Calculated properties

* bare CoSi2(111), ending in a Si-Co-Si trilayer, surface Co atom (bonded to 7 Si, and to Si of the adsorbate; 0.4 Å below the adsorbate-free surface's top heavy atom) beside intact adsorbed SiH2(NMe2)2, coverage 0.91 per nm²: r2SCAN ΔSCF on r2SCAN+rVV10 geometries (remark: its lab check passed, but had no case like this; partly dissociated, with a bond stretched by over 18%) ΔEB(Co 2p3/2) relative to the substrate line 0.11 eV, Co 2p3/2 CLS in the initial-state approximation, relative to the substrate peak 0.15 eV, relaxation contribution to the Co 2p3/2 chemical shift with respect to the substrate peak -0.04 eV
* bare Co(0001), surface Co atom (bonded to 9 Co, and to C of the adsorbate; 0.1 Å above the adsorbate-free surface's top heavy atom; one of 2 alike) beside intact adsorbed aniline, coverage 1.19 per nm²: PBEsol ΔSCF on r2SCAN+rVV10 geometries (remark: its lab check passed, but had no case like this; about the mean of a spin-split line) ΔEB(Co 2p3/2) relative to the substrate line -0.14 eV